DFT results

crystal & theory & remark & result \\
\hline
MoO2Br + HBr abstraction channel of the gas-phase H + MoO2Br2 reaction & r2SCAN-D4//ωB97X-D3(BJ) & the same calculation in ωB97M-V missed its lab check on activation energies; a far lower saddle may exist & enthalpy of the doublet transition state relative to the separated reactants at 298 K 9.0 kJ mol⁻¹ \\
the gas-phase abstraction TiF4 + SiCl3 → TiF3 + SiCl3F & PW6B95-D3(BJ)//ωB97X-D3(BJ) & the same calculation in ωB97M-V missed its lab check on activation energies & enthalpy of the doublet transition state relative to the separated reactants at 298 K 28.5 kJ mol⁻¹ \\
gas-phase reaction NbHCl4 → NbCl3 + HCl & r2SCAN-D4//ωB97M-V & not checked against measurements; the products need a change of spin & Δ‡H at 298 K (one step) 186.5 kJ mol⁻¹ \\
the gas-phase oxidative addition W(CO)5 + H2O → WH(OH)(CO)5 & ωB97M-V//ωB97X-D3(BJ) & this method missed its lab check on activation energies & enthalpy of the singlet transition state relative to the separated reactants at 298 K 76.1 kJ mol⁻¹ \\